Calculated properties

Within PBEsol+U, monoclinic AgBi3O6 in P2/m, no. 10 is found to have a theoretical band gap of 0.56 eV.